According to DFT-r2SCAN, palladium substituting for aluminum in wurtzite AlN (net spin 3 μB at charge 0 and 2 μB at charge -1) (remark: this method missed its lab check) has an acceptor level (0/1-) above E_v of 2.12 eV and an acceptor level (0/1-) below E_c of 2.79 eV.
At the optB88-vdW on rev-vdW-DF2 geometries level, an ordered monolayer of the aminosilane C10H17NSi (O-H* + R-SiMe2(NMe2) → O-SiMe2R* + HNMe2, R = phenyl) on Si(111), with one OH on each top Si atom (2.61 molecules per nm², 2 per cell) (remark: this kind of calculation missed its lab check; such changes were mostly too negative) shows a work function shift ΔΦ on coating (vacuum-level step, excluding band bending) of -0.11 eV.
At the DFT-r2SCAN level, C on O's site next to Y on Hf's site in HfZrO4 (Pc) (polar orthorhombic phase, Hf and Zr in alternate (001) planes, charge +1, on the O site with 2 Zr at 2.04 to 2.16 Å and 1 Hf at 2.13 Å, atom: Zr with 6 O at 2.03 to 2.28 Å and 1 C at 2.12 Å, 2.1 Å from the defect) shows a ground-state q_Bader(Zr) of 2.45 e and a Δq_Bader(Zr) relative to the pristine bulk of -0.22 e.
According to binary-encounter-Bethe (BEB) theory on G0W0 levels//ωB97X-D3(BJ), gaseous AlCl3(NHMe2) (name: trichloro(dimethylamine)aluminium) (remark: not checked against measurements) has an electron energy E_max at peak ionization cross section of 70 eV.